First-principles data

Within r2SCAN, HfSiZr (P$\bar{6}$2m) is found to have a plasma frequency of 2.85 eV, a rms Fermi velocity of 3.94 ×10⁵ m/s, a resistivity times mean free path of 24.5 ×10⁻¹⁶ Ω m², a lowest plasma frequency of 1.78 eV, a highest plasma frequency of 4.24 eV and a resistivity times mean free path along best axis of 10.9 ×10⁻¹⁶ Ω m². Ag$_2$La$_2$Sn$_3$ (Cmcm) was studied in r2SCAN, where its plasma frequency equals 2.34 eV, its rms Fermi velocity equals 4.48 ×10⁵ m/s, its resistivity times mean free path equals 43.7 ×10⁻¹⁶ Ω m², its lowest plasma frequency equals 1.59 eV, its highest plasma frequency equals 2.72 eV and its resistivity times mean free path along best axis equals 32.6 ×10⁻¹⁶ Ω m². Ca$_8$Mg$_2$Sn (Immm) was studied in r2SCAN, where its plasma frequency equals 2.38 eV, its rms Fermi velocity equals 3.44 ×10⁵ m/s, its resistivity times mean free path equals 31.9 ×10⁻¹⁶ Ω m², its lowest plasma frequency equals 2.00 eV, its highest plasma frequency equals 2.74 eV and its resistivity times mean free path along best axis equals 23.9 ×10⁻¹⁶ Ω m². Within r2SCAN, As$_4$Pd$_2$Rh$_2$Sr$_3$ (P$\bar{3}$m1) is found to have a plasma frequency of 4.44 eV, a rms Fermi velocity of 6.18 ×10⁵ m/s, a resistivity times mean free path of 17.1 ×10⁻¹⁶ Ω m², a lowest plasma frequency of 0.34 eV, a highest plasma frequency of 5.43 eV and a resistivity times mean free path along best axis of 11.4 ×10⁻¹⁶ Ω m². Cr$_4$Mn$_2$N$_3$Zn$_3$ (C2/c) was studied in r2SCAN, where its plasma frequency equals 2.09 eV, its rms Fermi velocity equals 2.61 ×10⁵ m/s, its resistivity times mean free path equals 36.9 ×10⁻¹⁶ Ω m², its lowest plasma frequency equals 0.41 eV, its highest plasma frequency equals 2.58 eV and its resistivity times mean free path along best axis equals 24.9 ×10⁻¹⁶ Ω m². CuLa$_2$Zn$_7$ (P$\bar{4}$m2) was studied in r2SCAN, where its plasma frequency equals 4.43 eV, its rms Fermi velocity equals 5.07 ×10⁵ m/s, its resistivity times mean free path equals 13.8 ×10⁻¹⁶ Ω m², its lowest plasma frequency equals 3.77 eV, its highest plasma frequency equals 4.73 eV and its resistivity times mean free path along best axis equals 11.8 ×10⁻¹⁶ Ω m². Ir$_2$SrTaTi (I$\bar{4}$m2) was studied in r2SCAN, where its plasma frequency equals 3.01 eV, its rms Fermi velocity equals 3.27 ×10⁵ m/s, its resistivity times mean free path equals 18.8 ×10⁻¹⁶ Ω m², its lowest plasma frequency equals 2.92 eV, its highest plasma frequency equals 3.18 eV and its resistivity times mean free path along best axis equals 15.0 ×10⁻¹⁶ Ω m². Bi$_4$PtRh$_3$ (P2/m) was studied in r2SCAN, where its plasma frequency equals 5.69 eV, its rms Fermi velocity equals 6.79 ×10⁵ m/s, its resistivity times mean free path equals 11.0 ×10⁻¹⁶ Ω m², its lowest plasma frequency equals 5.15 eV, its highest plasma frequency equals 6.09 eV and its resistivity times mean free path along best axis equals 9.57 ×10⁻¹⁶ Ω m².